Simulation summary

r²SCAN predicts that an O atom (bonded to 2 In and 2 Zn; 3.31 Å from the defect) at an O vacancy (charge +2; the missing O was bonded to 2 In and 1 Zn; nearest metals In at 2.1 Å, In at 2.4 Å, Zn at 2.7 Å, Ga at 3.1 Å and Zn at 3.4 Å) in amorphous 2:1:2 indium-gallium-zinc oxide (remark: such values missed their lab check; a learned potential made the glass) has a C_Q (e²qQ/h) of ¹⁷O of -4.53 MHz and a quadrupolar asymmetry parameter ηQ of 0.29. HSE06 on r2SCAN geometries predicts that monoclinic β-Ga2O3 (C2/m) with 5.56% of the O atoms replaced by Br (3.2×10²¹ cm⁻³) (periodic array of neutral dopants, site beside 3 Ga (1 of them tetrahedral), at the undoped r2SCAN lattice, no spin-orbit coupling) (remark: not checked against measurements; forms that distort the whole host were lower) has a VBM energy of the doped crystal relative to the pristine VBM, after alignment at the host cores of 0.381 eV, a Bloch spectral weight of the VB edge of 54 %, a Br-projected weight of the valence-band edge of 30 %, a ΔE_CBM (doped minus undoped, host cores aligned) of -0.287 eV, a fraction of spectral weight preserved at the conduction band edge of 91 % and an atom-projected weight of Br at the conduction band edge EC of 2.0 %.